Computed values

crystal & symmetry & case & functional & remark & isotropic hyperfine parameter a for ²⁷Al [MHz] & b(²⁷Al) = (A$_{∥}$ − A$_{iso}$)/2 [MHz] \\
\hline
alpha-alumina & R$\bar{3}$c & nitrogen incorporated on the oxygen sublattice complexed with nitrogen incorporated on the oxygen sublattice (N$_\text{O}$–N$_\text{O}$), charge -1, spin 1/2, about C1 symmetry, nucleus: Al with 5 O at 1.86 to 2.01 Å and 1 N at 1.87 Å, 1.87 Å from the atom with the most spin & r2SCAN on HSE06 geometries & the isotropic part lacks core polarization & -18.8 & 1.04 \\
wurtzite AlN & P63mc & As on Al's site, charge -3, spin 1/2, about C1 symmetry, nucleus: Al with 4 N at 1.84 to 1.92 Å, 2.73 Å from the atom with the most spin & HSE06 hybrid DFT & this charge is never the stable one; the isotropic part lacks core polarization & -8.73 & 1.29 \\